## amorphous In-Ga-Zn-O (In:Ga:Zn = 2:3:1), O atom (neighbours Ga at 1.83 Å (which has 3 O), Ga at 1.85 Å (4 O), Ga at 1.87 Å (5 O); 2.45 Å from the defect) at interstitial H (charge -1; as H on metal; nearest metals Ga at 1.6 Å, Ga at 2.3 Å, Ga at 2.5 Å, Ga at 2.7 Å and Ga at 3.0 Å)
LAK on r2SCAN geometries results
remark: such values missed their lab check; a learned potential made the glass; usually not the lowest form at this charge
quadrupole coupling C_Q of ¹⁷O: 4.21 MHz
field-gradient asymmetry η: 0.55

## indium gallium oxide (amorphous, 1 In per 2 Ga), O atom (bonded to 1 In and 2 Ga; 2.43 Å from the defect) at an O vacancy holding one H (charge +1; as H on metal; the missing O was bonded to 2 In and 2 Ga; nearest metals Ga at 1.9 Å, In at 2.1 Å, In at 2.3 Å, Ga at 2.5 Å and Ga at 3.7 Å)
LAK on r2SCAN geometries results
remark: such values missed their lab check; a learned potential made the glass; the structure isn't a minimum in HSE06
quadrupole coupling C_Q of ¹⁷O: 4.94 MHz

## amorphous In-Ga-Zn-O (In:Ga:Zn = 1:3:2), O atom (bonded to 1 In and 2 Ga; 2.95 Å from the defect) at an O vacancy holding one H (charge +1; as H on metal; the missing O was bonded to 2 Ga and 1 Zn; nearest metals Ga at 1.8 Å, Zn at 2.0 Å, Ga at 2.8 Å, Zn at 3.3 Å and Ga at 3.5 Å)
HSE06 on r2SCAN geometries results
remark: such values missed their lab check; a learned potential made the glass; includes a lasting rearrangement of the glass
quadrupole coupling C_Q of ¹⁷O: 5.58 MHz

## amorphous In-Ga-Zn-O (In:Ga:Zn = 5:1:3), O atom (bonded to 3 In and 1 Ga; 3.26 Å from the defect) at interstitial H (charge +1; as a hydroxyl; nearest metals In at 2.6 Å, In at 2.6 Å, In at 2.7 Å, In at 2.7 Å and In at 2.8 Å)
r²SCAN results
remark: such values missed their lab check; a learned potential made the glass
quadrupole coupling C_Q of ¹⁷O: -2.40 MHz
field-gradient asymmetry η: 0.46

## amorphous Ga-Zn oxide (Ga:Zn = 5:1), O atom (bonded to 2 Ga and 1 Zn at 1.80 to 1.93 Å), defect-free, quenched sample 6
LAK on r2SCAN geometries results
remark: such values missed their lab check; a learned potential made the glass
quadrupole coupling C_Q of ¹⁷O: 4.56 MHz

## indium zinc oxide (amorphous, 1 In per 1 Zn), O atom (bonded to 3 In and 1 Zn; 3.98 Å from the defect) at an O vacancy (charge +2; the missing O was bonded to 1 In and 2 Zn; nearest metals Zn at 2.0 Å, In at 2.1 Å, Zn at 2.4 Å, Zn at 3.4 Å and Zn at 3.4 Å)
HSE06 on r2SCAN geometries results
remark: such values missed their lab check; a learned potential made the glass; includes a lasting rearrangement of the glass
quadrupole coupling C_Q of ¹⁷O: -1.34 MHz

## indium zinc oxide (amorphous, 5 In per 1 Zn), O atom (bonded to 3 In and 1 Zn; 3.97 Å from the defect) at an O vacancy holding one H (charge +1; as H on metal; the missing O was bonded to 4 In; nearest metals In at 2.0 Å, In at 2.3 Å, In at 2.5 Å, In at 2.9 Å and Zn at 3.4 Å)
LAK on r2SCAN geometries results
remark: such values missed their lab check; a learned potential made the glass
quadrupole coupling C_Q of ¹⁷O: 1.75 MHz

## amorphous In-Ga-Zn-O (In:Ga:Zn = 3:1:1), O atom (bonded to 1 In and 2 Ga; 2.86 Å from the defect) at an O vacancy (charge +2; the missing O was bonded to 2 In, 1 Ga and 1 Zn; nearest metals Zn at 2.3 Å, In at 2.5 Å, In at 2.7 Å, Ga at 2.9 Å and In at 3.1 Å)
LAK on r2SCAN geometries results
remark: such values missed their lab check; a learned potential made the glass
quadrupole coupling C_Q of ¹⁷O: 4.81 MHz

## amorphous In-Ga-Zn oxide (In:Ga:Zn = 2:1:2), O atom (bonded to 1 In, 1 Ga and 2 Zn at 1.89 to 2.46 Å), defect-free, quenched sample 6
r2SCAN with semicore states results
remark: such values missed their lab check; a learned potential made the glass
quadrupole coupling C_Q of ¹⁷O: -2.20 MHz

## amorphous In-Ga-Zn-O (In:Ga:Zn = 1:3:6), O atom (bonded to 1 Ga and 3 Zn; 3.27 Å from the defect) at interstitial H (charge -1; as H on metal; nearest metals Zn at 1.6 Å, Zn at 1.7 Å, Zn at 2.9 Å, Zn at 3.1 Å and Zn at 3.2 Å)
r²SCAN results
remark: such values missed their lab check; a learned potential made the glass; usually not the lowest form at this charge; includes a lasting rearrangement of the glass
quadrupole coupling C_Q of ¹⁷O: -1.81 MHz
field-gradient asymmetry η: 0.81

## amorphous In-Ga-Zn oxide (In:Ga:Zn = 1:4:1), O atom (bonded to 2 Ga and 1 Zn; 2.67 Å from the defect) at interstitial H (charge -1; as H on metal; nearest metals Ga at 1.6 Å, Zn at 1.8 Å, Ga at 2.8 Å, Ga at 2.9 Å and In at 3.1 Å)
LAK on r2SCAN geometries results
remark: such values missed their lab check; a learned potential made the glass; usually not the lowest form at this charge; includes a lasting rearrangement of the glass
quadrupole coupling C_Q of ¹⁷O: 6.00 MHz

## amorphous In-Ga-Zn-O (In:Ga:Zn = 3:2:1), O atom (bonded to 3 In; 3.49 Å from the defect) at interstitial H (charge -1; as a hydroxyl; nearest metals Ga at 2.4 Å, Ga at 2.5 Å, In at 2.6 Å, In at 2.9 Å and Ga at 3.3 Å)
LAK on r2SCAN geometries results
remark: such values missed their lab check; a learned potential made the glass; metals trap two of the electrons, and in HSE06 such forms are almost never as stable as charge +1
quadrupole coupling C_Q of ¹⁷O: 5.50 MHz

## amorphous In-Ga-Zn-O (In:Ga:Zn = 1:2:1), O atom (bonded to 2 In, 1 Ga and 1 Zn; to 2 In and 1 Ga without the defect; 3.25 Å from the defect) at interstitial H (charge +1; as a hydroxyl; nearest metals Ga at 2.5 Å, Zn at 2.5 Å, Zn at 2.6 Å, In at 2.8 Å and Ga at 3.0 Å)
HSE06 on r2SCAN geometries results
remark: such values missed their lab check; a learned potential made the glass
quadrupole coupling C_Q of ¹⁷O: 2.59 MHz

## indium zinc oxide (amorphous, 1 In per 5 Zn), O atom (bonded to 4 Zn; 3.33 Å from the defect) at an O vacancy with one H 2.7 Å away (charge -1; as H on metal; the missing O was bonded to 4 Zn; the metals nearest to the vacant site are Zn at 1.6 Å, Zn at 1.7 Å, Zn at 1.7 Å, Zn at 2.8 Å and Zn at 3.1 Å)
r²SCAN results
remark: such values missed their lab check; a learned potential made the glass; metals trap two of the electrons, and in HSE06 such forms are almost never as stable as charge +1
quadrupole coupling C_Q of ¹⁷O: 0.64 MHz
field-gradient asymmetry η: 0.79

## gallium zinc oxide (amorphous, 1 Ga per 2 Zn), O atom (bonded to 2 Ga and 1 Zn at 1.84 to 1.95 Å) (the lower in coupling of 2 such), pristine, quenched model 4
r2SCAN with semicore states results
remark: such values missed their lab check; a learned potential made the glass
quadrupole coupling C_Q of ¹⁷O: 3.84 MHz

## amorphous In-Ga-Zn oxide (In:Ga:Zn = 4:2:3), O atom (bonded to 4 In; 3.99 Å from the defect) at an O vacancy with one H 2.2 Å away (charge -1; as H on metal; the missing O was bonded to 1 In, 1 Ga and 2 Zn; the metals nearest to the vacant site are Zn at 1.4 Å, Ga at 1.5 Å, Zn at 2.0 Å, In at 2.4 Å and Zn at 3.4 Å)
r²SCAN results
remark: such values missed their lab check; a learned potential made the glass; it may ionize in a larger cell; metals trap two of the electrons, and in HSE06 such forms are almost never as stable as charge +1
quadrupole coupling C_Q of ¹⁷O: 2.18 MHz
field-gradient asymmetry η: 0.58

## gallium zinc oxide (amorphous, 1 Ga per 5 Zn), O atom (bonded to 4 Zn; 3.84 Å from the defect) at interstitial H (charge +1; as a hydroxyl; nearest metals Zn at 2.3 Å, Zn at 2.5 Å, Zn at 2.5 Å, Zn at 2.6 Å and Zn at 2.7 Å)
r²SCAN results
remark: such values missed their lab check; a learned potential made the glass
quadrupole coupling C_Q of ¹⁷O: -1.91 MHz
field-gradient asymmetry η: 0.70

## indium gallium oxide (amorphous, 1 In per 1 Ga), O atom (bonded to 1 In and 2 Ga; 2.54 Å from the defect) at an O vacancy with one H 3.3 Å away (charge -1; as H on metal; the missing O was bonded to 1 In and 2 Ga; the metals nearest to the vacant site are In at 1.5 Å, Ga at 1.7 Å, Ga at 2.7 Å, Ga at 3.5 Å and In at 3.7 Å)
r²SCAN results
remark: such values missed their lab check; a learned potential made the glass; metals trap two of the electrons, and in HSE06 such forms are almost never as stable as charge +1
quadrupole coupling C_Q of ¹⁷O: 5.45 MHz
field-gradient asymmetry η: 0.48

## indium gallium oxide (amorphous, 3 In per 1 Ga), O atom (bonded to 4 In; 2.91 Å from the defect) at an O vacancy holding one H (charge +1; as H on metal; the missing O was bonded to 3 In and 1 Ga; nearest metals In at 2.0 Å, In at 2.4 Å, Ga at 2.5 Å, In at 2.6 Å and In at 2.8 Å)
r²SCAN results
remark: such values missed their lab check; a learned potential made the glass; includes a lasting rearrangement of the glass
quadrupole coupling C_Q of ¹⁷O: 2.88 MHz
field-gradient asymmetry η: 0.56

## amorphous In-Ga-Zn oxide (In:Ga:Zn = 2:1:3), O atom (bonded to 2 In and 2 Zn; 3.49 Å from the defect) at an O vacancy (charge 0; the missing O was bonded to 2 In, 1 Ga and 1 Zn; nearest metals In at 2.3 Å, In at 2.4 Å, Zn at 2.5 Å, Ga at 3.0 Å and Zn at 3.2 Å)
LAK on r2SCAN geometries results
remark: such values missed their lab check; a learned potential made the glass
quadrupole coupling C_Q of ¹⁷O: -2.49 MHz

## amorphous In-Ga oxide (In:Ga = 1:5), O atom (bonded to 2 In and 1 Ga; 2.69 Å from the defect) at an O vacancy (charge +2; the missing O was bonded to 1 In and 2 Ga; nearest metals Ga at 2.1 Å, In at 2.3 Å, Ga at 3.1 Å, Ga at 3.5 Å and In at 3.6 Å)
HSE06 on r2SCAN geometries results
remark: such values missed their lab check; a learned potential made the glass
quadrupole coupling C_Q of ¹⁷O: -5.66 MHz

## amorphous In-Ga-Zn-O (In:Ga:Zn = 3:1:2), O atom (bonded to 3 In and 1 Zn; 3.41 Å from the defect) at an O vacancy (charge +2; the missing O was bonded to 1 In, 1 Ga and 1 Zn; nearest metals Zn at 1.8 Å, Ga at 2.0 Å, In at 2.6 Å, In at 3.3 Å and In at 3.4 Å)
HSE06 on r2SCAN geometries results
remark: such values missed their lab check; a learned potential made the glass; the structure isn't a minimum in HSE06
quadrupole coupling C_Q of ¹⁷O: 4.24 MHz

## amorphous In2O3, O atom (bonded to 4 In at 2.16 to 2.38 Å), pristine, quenched model 6
r2SCAN with semicore states results
remark: such values missed their lab check; a learned potential made the glass
quadrupole coupling C_Q of ¹⁷O: 2.77 MHz

## gallium zinc oxide (amorphous, 2 Ga per 1 Zn), O atom (bonded to 2 Ga and 1 Zn; 2.55 Å from the defect) at an O vacancy (charge 0; the missing O was bonded to 2 Ga and 1 Zn; nearest metals Ga at 1.5 Å, Ga at 1.5 Å, Zn at 2.3 Å, Ga at 2.9 Å and Ga at 3.3 Å)
HSE06 on r2SCAN geometries results
remark: such values missed their lab check; a learned potential made the glass
quadrupole coupling C_Q of ¹⁷O: 5.41 MHz

## amorphous Ga2O3, O atom (bonded to 3 Ga; 2.32 Å from the defect) at an O vacancy with one H 2.4 Å away (charge -1; as H on metal; the missing O was bonded to 4 Ga; the metals nearest to the vacant site are Ga at 1.2 Å, Ga at 1.5 Å, Ga at 3.2 Å, Ga at 3.4 Å and Ga at 3.4 Å)
HSE06 on r2SCAN geometries results
remark: such values missed their lab check; a learned potential made the glass; metals trap two of the electrons
quadrupole coupling C_Q of ¹⁷O: 2.58 MHz

## amorphous In-Ga oxide (In:Ga = 2:1), O atom (bonded to 2 In and 1 Ga; 2.77 Å from the defect) at interstitial H (charge -1; as H on metal; nearest metals In at 1.8 Å, In at 2.0 Å, In at 3.0 Å, In at 3.4 Å and Ga at 3.5 Å)
LAK on r2SCAN geometries results
remark: such values missed their lab check; a learned potential made the glass; usually not the lowest form at this charge; includes a lasting rearrangement of the glass
quadrupole coupling C_Q of ¹⁷O: 4.27 MHz

## amorphous Ga-Zn oxide (Ga:Zn = 1:1), O atom (bonded to 2 Ga and 1 Zn; 2.87 Å from the defect) at interstitial H (charge -1; as H on metal; nearest metals Zn at 1.6 Å, Ga at 2.1 Å, Ga at 2.4 Å, Zn at 3.0 Å and Zn at 3.1 Å)
HSE06 on r2SCAN geometries results
remark: such values missed their lab check; a learned potential made the glass; usually not the lowest form at this charge
quadrupole coupling C_Q of ¹⁷O: 4.66 MHz

## amorphous InGaZnO4, O atom (bonded to 2 In, 1 Ga and 1 Zn; 3.19 Å from the defect) at an O vacancy with one H 3.5 Å away (charge -1; as H on metal; the missing O was bonded to 3 In and 1 Zn; the metals nearest to the vacant site are Zn at 1.5 Å, Zn at 1.7 Å, Zn at 1.8 Å, Zn at 2.4 Å and Zn at 3.2 Å)
r²SCAN results
remark: such values missed their lab check; a learned potential made the glass; metals trap two of the electrons, and in HSE06 such forms are almost never as stable as charge +1; includes a lasting rearrangement of the glass
quadrupole coupling C_Q of ¹⁷O: -2.94 MHz
field-gradient asymmetry η: 0.53

## amorphous In-Ga-Zn oxide (In:Ga:Zn = 5:1:6), O atom (bonded to 4 In; to 3 In without the defect; 3.75 Å from the defect) at interstitial H (charge -1; as a hydroxyl; nearest metals In at 2.6 Å, In at 2.6 Å, In at 2.6 Å, Ga at 2.7 Å and Zn at 2.9 Å)
r²SCAN results
remark: such values missed their lab check; a learned potential made the glass; it may ionize in a larger cell; metals trap two of the electrons, and in HSE06 such forms are almost never as stable as charge +1; includes a lasting rearrangement of the glass
quadrupole coupling C_Q of ¹⁷O: 2.75 MHz
field-gradient asymmetry η: 0.68

## indium zinc oxide (amorphous, 1 In per 2 Zn), O atom (bonded to 2 In and 1 Zn; 2.58 Å from the defect) at interstitial H (charge -1; as H on metal; nearest metals Zn at 1.7 Å, Zn at 2.0 Å, In at 2.0 Å, In at 2.8 Å and Zn at 3.3 Å)
r²SCAN results
remark: such values missed their lab check; a learned potential made the glass; it may ionize in a larger cell; usually not the lowest form at this charge
quadrupole coupling C_Q of ¹⁷O: 4.04 MHz
field-gradient asymmetry η: 0.53

## amorphous In-Ga-Zn-O (In:Ga:Zn = 10:1:1), O atom (bonded to 3 In and 1 Zn; 2.80 Å from the defect) at an O vacancy holding two H (charge 0; as two H on metals; the missing O was bonded to 2 In and 1 Ga; nearest metals In at 1.8 Å, In at 2.1 Å, Ga at 2.9 Å, In at 3.2 Å and In at 3.5 Å)
r²SCAN results
remark: such values missed their lab check; a learned potential made the glass
quadrupole coupling C_Q of ¹⁷O: 3.70 MHz
field-gradient asymmetry η: 0.27

## amorphous In-Ga-Zn-O (In:Ga:Zn = 1:1:2), O atom (bonded to 4 Zn at 1.93 to 2.06 Å), pristine, quenched model 8
r2SCAN with semicore states results
remark: such values missed their lab check; a learned potential made the glass
quadrupole coupling C_Q of ¹⁷O: -2.63 MHz